WO3 with an amorphous structure, reaction W-O + NH3 → W-NH2 + H-O of one molecule with one W-O bond, at one 1.83 Å bond picked for a low product, with the attacked W bonded to 6 O, and the leaving O to 2 W at an angle of 112° to the bond, before the molecule comes by r2SCAN+rVV10 (remark: a learned potential made the glass; its cells are open ones, with large voids) → Bader charge on the attacked W atom 2.98 e, Bader charge on the leaving O atom -1.06 e